First-principles data

bare Mo(110) versus amorphous Si2N2O with 1.7 NH2, 3.4 OH and 3.4 NH per nm², initial uptake of Mo(CO)6 with no inhibitor, precursor gas at 10 Pa by transition-state theory on r2SCAN+rVV10 (no better than guessing on published processes) (remark: this method missed its lab check on sticking probabilities; first steps on ideal surfaces, not a film's selectivity; one patch of a glass that a learned potential made; the slab has a lower form; this approach missed its lab check on selectivity; uptake on Mo(110) may be too high) => lg of the substrate-to-substrate uptake rate ratio, Mo(110) divided by Si₂N₂O, T = 150 °C 11.7, lg of the substrate-to-substrate uptake rate ratio, Mo(110) divided by Si₂N₂O, T = 250 °C 10.2, lg of the substrate-to-substrate uptake rate ratio, Mo(110) divided by Si₂N₂O, T = 350 °C 9.1